DFT results

| compound | space group | method | remark | result |
|---|---|---|---|---|
| SrAl2O4 | P21 | an optimally tuned hybrid (PBE-based, with a spin-orbit correction) | - | computed excess of the least direct gap over the band gap, by the optimally tuned hybrid 0.09 eV |
| Cu₂ZrSeS₂ | C2/m | an optimally tuned hybrid (PBE-based, with a spin-orbit correction) | - | computed excess of the least direct gap over the band gap, by the optimally tuned hybrid 0.28 eV |
| Sr₂SeBr₂ | P3̄m1 | an optimally tuned hybrid (PBE-based, with a spin-orbit correction) | - | computed excess of the least direct gap over the band gap, by the optimally tuned hybrid 0.36 eV |
| Ba9Y2Si6O24 | R-3 | an optimally tuned hybrid (PBE-based, with a spin-orbit correction) | - | computed excess of the least direct gap over the band gap, by the optimally tuned hybrid 0.13 eV |
| Ag2HgSI2 | Cmc21 | an optimally tuned hybrid (PBE-based, with a spin-orbit correction) | - | computed excess of the least direct gap over the band gap, by the optimally tuned hybrid 0.02 eV |
| CaWN₃ | C2/m | an optimally tuned hybrid (PBE-based, with a spin-orbit correction) | - | computed excess of the least direct gap over the band gap, by the optimally tuned hybrid 0.05 eV |
| Al2SnO5 | Cmcm | an optimally tuned hybrid (PBE-based, with a spin-orbit correction) | - | computed excess of the least direct gap over the band gap, by the optimally tuned hybrid 0.15 eV |
| grossular (Ca₃Al₂Si₃O₁₂) | - | an optimally tuned hybrid (PBE-based) | - | computed excess of the least direct gap over the band gap, by the optimally tuned hybrid 0.00 eV; tuned share of exact exchange at short range 34.6 %; spread of the Wannier function that it's tuned on 0.91 Å² |
| CaNd₂Te₄ | I4̄2d | an optimally tuned hybrid (PBE-based) | 4f levels left out | computed excess of the least direct gap over the band gap, by the optimally tuned hybrid 0.04 eV; tuned share of exact exchange at short range 31.6 %; spread of the Wannier function that it's tuned on 3.87 Å² |
| TmAuW2O8 | P2/c | an optimally tuned hybrid (PBE-based) | 4f levels left out | computed excess of the least direct gap over the band gap, by the optimally tuned hybrid 0.26 eV; tuned share of exact exchange at short range 35.0 %; spread of the Wannier function that it's tuned on 1.26 Å² |
| SrP | P6̄2m | an optimally tuned hybrid (PBE-based, with a spin-orbit correction) | - | computed excess of the least direct gap over the band gap, by the optimally tuned hybrid 0.75 eV |
| Zn3In2S6 | P3m1 | an optimally tuned hybrid (PBE-based, with a spin-orbit correction) | - | computed excess of the least direct gap over the band gap, by the optimally tuned hybrid 0.00 eV |
| CsYS₄ | P4/nbm | an optimally tuned hybrid (PBE-based, with a spin-orbit correction) | - | computed excess of the least direct gap over the band gap, by the optimally tuned hybrid 0.22 eV |
| AgZn₂AlSe₄ | I4̄2m | an optimally tuned hybrid (PBE-based, with a spin-orbit correction) | - | computed excess of the least direct gap over the band gap, by the optimally tuned hybrid 0.00 eV |
| Ba₄ZrN₄ | P1̄ | an optimally tuned hybrid (PBE-based, with a spin-orbit correction) | - | computed excess of the least direct gap over the band gap, by the optimally tuned hybrid 0.00 eV |
| Mg₆Se₅S | C2/m | an optimally tuned hybrid (PBE-based, with a spin-orbit correction) | - | computed excess of the least direct gap over the band gap, by the optimally tuned hybrid 0.24 eV |
| K3TcN3 | P21/c | an optimally tuned hybrid (PBE-based, with a spin-orbit correction) | - | computed excess of the least direct gap over the band gap, by the optimally tuned hybrid 0.10 eV |
| beta-GeSe2 | P21/c | an optimally tuned hybrid (PBE-based, with a spin-orbit correction) | - | computed excess of the least direct gap over the band gap, by the optimally tuned hybrid 0.00 eV |
| stannite-type Cu₂ZnGeS₄ | - | an optimally tuned hybrid (PBE-based, with a spin-orbit correction) | - | computed excess of the least direct gap over the band gap, by the optimally tuned hybrid 0.00 eV |
| ZnBe₂Se₃ | Cc | an optimally tuned hybrid (PBE-based, with a spin-orbit correction) | - | computed excess of the least direct gap over the band gap, by the optimally tuned hybrid 0.44 eV |
| CaIn2Se4 | R-3m | an optimally tuned hybrid (PBE-based, with a spin-orbit correction) | - | computed excess of the least direct gap over the band gap, by the optimally tuned hybrid 0.00 eV |
| Mg₂CdZnSe₄ | I4̄2m | an optimally tuned hybrid (PBE-based, with a spin-orbit correction) | - | computed excess of the least direct gap over the band gap, by the optimally tuned hybrid 0.00 eV |
| Ge3AsP2 | C2/m | an optimally tuned hybrid (PBE-based, with a spin-orbit correction) | - | computed excess of the least direct gap over the band gap, by the optimally tuned hybrid 0.06 eV |
| TmAgW₂O₈ | P2/c | an optimally tuned hybrid (PBE-based) | 4f levels left out | computed excess of the least direct gap over the band gap, by the optimally tuned hybrid 0.23 eV; tuned share of exact exchange at short range 40.4 %; spread of the Wannier function that it's tuned on 0.82 Å² |